We ran HSE on the Zn_Si defect in zircon (ZrSiO4) (remark: this charge state isn't settled) and found that its distance from the Zn atom to its nearest neighbour, O (charge 0) is 1.81 Å, its displacement of the Zn atom from the lattice site (charge 0) is 0.08 Å, its distance from the Zn atom to its nearest neighbour, O (charge -1) is 1.82 Å, its displacement of the Zn atom from the lattice site (charge -1) is 0.20 Å, its distance from the Zn atom to its nearest neighbour, O (charge -2) is 1.86 Å and its displacement of the Zn atom from the lattice site (charge -2) is 0.00 Å.